Computed values

GGA-PBEsol run on orthorhombic HfTi2N in Cmmm, No. 65, (100) surface, 4.6 Å thick film finished: surface energy σ = 2.1 J m-2
BEEF-vdW run on antiperovskite Ca3TlN, Cd substituting for Ca (CdCa), sublattice concentration 1/24 (remark: doubtful) finished: substitutional energy = 1.2 eV
GGA-PBEsol run on AgBr, (110)-oriented film, slab thickness of about 14 Å finished: ionization potential (IP) = 5.3 eV
r²SCAN+SOC run on orthorhombic Ta4Pd in Fmmm, No. 69, (010) surface, 9.0 Å thick film finished: N(E) within ~0.2 eV of EF = 0.972 states/eV per atom
r²SCAN run on monoclinic Co8Pt3 in C2/m, No. 12, (100) surface, 11.7 Å thick film finished: net spin moment = 1.5 μB per atom
MACE-MPA-0 (machine-learned potential) run on tetragonal V7Co in I4/mmm, No. 139, (100) surface, 4.1 Å thick film finished: surface energy σ = 2.3 J m-2
BEEF-vdW run on rhombohedral La2Ir3Ga in R-3m, No. 166, Pd substituting for Ir (PdIr), sublattice concentration 1/12 finished: N(E) within ~0.4 eV of EF = 0.551 states/eV per atom
r²SCAN+rVV10 run on hexagonal Hf6FeAs2 in P-62m, No. 189 finished: N(E) within ~0.4 eV of EF = 0.738 states/eV per atom
GGA-PBEsol run on monoclinic Sr2Pt4Si3 in C2, No. 5, neutral Sr on the Pt site (SrPt) (4-fold site), 36-atom host supercell, chemical potentials taken from the elemental phases finished: energy of formation = 2.3 eV
LDA run on monoclinic NbV6Mo2 in C2/m, No. 12 finished: N(E) within ~0.2 eV of EF = 1.294 states/eV per atom
GGA-PBEsol run on Fr2ScAgCl6 in Fm-3m, (110) surface, 11.0 Å film finished: calculated Eg (direct) = 3.046 eV
HSE run on orthorhombic WO3 in Pbcn, No. 60, Hf substituting for W (HfW), sublattice concentration 1/8 (remark: doubtful: the k-mesh, or the interpolation on it, may be too coarse) finished: calculated max. energy gap near EF = 2.558 eV, total magnetic moment per cell = 0.500 Bohr magnetons, largest atomic spin magnetic moment = 0.077 Bohr magnetons; vs measured: undoped WO3 (P21/c): band gap 2.7 eV
LDA run on fluorite-type PuH2, La substituting for Pu (LaPu), sublattice concentration 1/8 (remark: not the ground state) finished: N(E) within ~0.4 eV of EF = 1.671 states/eV per atom, spin polarisation in the vicinity of the Fermi level = 82.98 %, total magnetic moment per cell = 37.21 Bohr magnetons, largest atomic spin magnetic moment = 4.272 Bohr magnetons
LDA run on rhombohedral BaPdCuSi in R3m, No. 160, Ag substituting for Cu (AgCu), x_Ag = 25% finished: N(E) within ~0.4 eV of EF = 0.488 states/eV per atom
HSE run on hexagonal Sc3Sb2Te in P63/mmc, No. 194, neutral Te self-interstitial (Te_{i}), supercell size: 48 atoms finished: N(E) within ~0.4 eV of EF = 0.318 states/eV per atom
GGA-PBEsol run on MgPtIn in F-43m, (110) surface, 13.4 Å film finished: surface energy σ = 1.0 J m-2
rev-vdW-DF2 run on Sc5AsSe4 in Immm finished: calculated VBM–CBM gap = 0.0 eV
HSE run on cubic TiTaMoRh in F-43m, No. 216, Fe substituting for Mo (FeMo), sublattice concentration 1/8 (remark: doubtful) finished: total magnetic moment per cell = 1.86 Bohr magnetons, largest atomic spin magnetic moment = 2.526 Bohr magnetons
DD-PBE0 run on tetragonal MgCdZn2S4 in I-42m, No. 121 finished: calculated max. energy gap near EF = 3.518 eV, calculated HOMO-LUMO gap = 3.518 eV
r²SCAN run on rhombohedral MgMnIn4S8 in R3m, No. 160, Cl substituting for S (ClS) (next to 3 In and 1 Mg), sublattice concentration 1/16 (remark: not the ground state; doubtful: the moment doesn't fit the electron count, so bands are partly filled on this k-mesh) finished: total magnetic moment per cell = 9.771 Bohr magnetons, largest atomic spin magnetic moment = 4.484 Bohr magnetons
LDA run on alpha-PbO2-type GeO2 in Pbcn, No. 60, Se substituting for O (SeO), sublattice concentration 1/16 (remark: doubtful: it includes the strain energy of another functional's geometry) finished: substitutional energy = 6.9 eV
GGA-PBEsol run on monoclinic Zr3Co4Ge4 in C2/m, No. 12, Ni substituting for Co (NiCo), sublattice concentration 1/12 (remark: doubtful: it relaxed to a cell whose proportions differ from the given one's by over 8%) finished: N(E) within ~0.4 eV of EF = 0.716 states/eV per atom
SOGGA run on KCoCl3, (10-10)-oriented film, ~12 Å thick, indexed on the ordered crystal's axes, outermost K replaced by Cs finished: net spin moment = 0.6 μB per atom
PET-OMAD-S (machine-learned potential) run on orthorhombic Mg5Rh6Bi in Cmmm, No. 65 finished: shear modulus (VRH average) = 68.71 GPa, Young's modulus (Voigt–Reuss–Hill average) = 174.8 GPa, polycrystalline Poisson's ratio ν (Hill average) = 0.272, polycrystalline longitudinal elastic wave velocity vl = 5.044 km s⁻¹, transverse acoustic velocity vT in polycrystalline form = 2.822 km s⁻¹, Debye temperature from elastic constants = 377.5 K
HSE run on orthorhombic SrAgAl2Si in Imm2, No. 44, (100) surface, 4.2 Å thick film finished: E_vac − EF = 3.5 eV
BEEF-vdW run on tetragonal ZrTiNi2Ge4 in P4mm, No. 99, As substituting for Ge (AsGe) (site 1 of 3), sublattice concentration 1/16 finished: N(E) within ~0.4 eV of EF = 0.687 states/eV per atom
WC run on rhombohedral CdGaSbTe in R3m, No. 160, (11-20) surface, 8.8 Å thick film finished: ionization potential (IP) = 5.0 eV
rMS-RPBEl run on YBiO2I2, sheet finished: calculated max. energy gap near EF = 2.071 eV, calculated HOMO-LUMO gap = 2.071 eV
HSE run on rhombohedral ordered Mg0.4Cd0.6S in R-3m, No. 166, (11-20) surface, 7.5 Å thick film finished: ionization potential (IP) = 5.7 eV
r²SCAN-L run on cubic TaNbVW in F-43m, No. 216 (remark: doubtful: it includes the strain energy of another functional's geometry) finished: ΔEf = 0.0 eV atom⁻¹
GGA-PBEsol run on trigonal Li6Sn2SiF18 in P3, No. 143 finished: enthalpy of mixing ΔH_mix from the P321 end members Li2SnF6 and Li2SiF6 = 5.377 meV/atom
GGA-PBEsol run on trigonal Pu2O2S in P-3m1, No. 164, (10-11) surface, 8.8 Å thick film finished: surface energy σ = 1.4 J m-2